First-principles data

Compound  System  Method  Remark  Result
amorphous SiO2 surface with 4.1 OH groups per nm²  band of the O-H stretch of hydrogen-bonded OH bonded to Si (one mode per cell) at the reacting site after the step O-H* + O-MoOCl3* → (O)2MoOCl2* + HCl (earlier: MoOCl4 binds at O-H and loses Cl as HCl), 1.5 nm² cell  rev-vdW-DF2  one small patch, and a learned potential made the glass; the product may have lower forms  bond length averaged over the stretching bonds 0.986 Å
clean Si(001)-2×1  band of the Ge-B stretch of BH2 bonded to two Ge (the lower in wavenumber of 2 such; one mode per cell) at the reacting site after the step BH3(g) → BH2* + H* (at the two atoms of one dimer (bare Ge and bare Ge)), 2.4 nm² cell  r2SCAN+rVV10  the product may have lower forms  bond length averaged over the stretching bonds 2.217 Å; Cartesian spring constant between the bonded atoms along the internuclear axis 3.0 eV/Å²
(0001) surface of β-Si3N4 bearing 6.0 OH and 6.0 NH per square nanometer  band of the antisymmetric C-H stretch of CH3 bonded to Si (6 modes per cell) at the reacting site after the step O-H* + SiMe3(NMe2) → O-SiMe3* + HNMe2, 1.5 nm² cell  r2SCAN+rVV10  the product may have lower forms  bond length averaged over the stretching bonds 1.095 Å; Cartesian spring constant between the bonded atoms along the internuclear axis 30.0 eV/Å²